Calculated properties

When Ra4ZrO6 in R-3c is calculated with the study of doping limits (r2SCAN, against HSE06's band edges), the n-type Fermi-level limit below E_C is 0.19 eV.
We ran the study of doping limits (r2SCAN, against HSE06's band edges) on AgSb2S3Cl in P21/m and found that its n-type Fermi-level limit below E_C is 0.716 eV.
When CuScS2 in P3m1 is calculated with the study of doping limits (r2SCAN+rVV10, against HSE06's band edges), the n-type Fermi-level limit below E_C is 0.832 eV and the p-type pinning energy relative to the VBM is 0.03 eV.
When BaAg2O2 in I41/amd is calculated with the study of doping limits (r2SCAN, against HSE06's band edges), the n-type Fermi-level limit below E_C is 1.45 eV and the p-type pinning energy relative to the VBM is 0.21 eV.
When MgTiN2 in R-3m is calculated with the study of doping limits (r2SCAN, against HSE06's band edges), the n-type Fermi-level limit below E_C is -0.28 eV and the p-type pinning energy relative to the VBM is 0.81 eV.
We ran the study of doping limits (r2SCAN, against HSE06's band edges) on double perovskite Ba2CaTeO6 and found that its n-type Fermi-level limit below E_C is 1.40 eV and its p-type pinning energy relative to the VBM is 0.80 eV.
We ran the study of doping limits (r2SCAN+rVV10, against HSE06's band edges) on Cu2MgSiS4 in Pmn21 and found that its n-type Fermi-level limit below E_C is 2.05 eV and its p-type pinning energy relative to the VBM is 0.14 eV.
When SrY2Se4 in Pnma is calculated with the study of doping limits (r2SCAN+rVV10, against HSE06's band edges), the n-type Fermi-level limit below E_C is -0.52 eV and the p-type pinning energy relative to the VBM is -0.10 eV.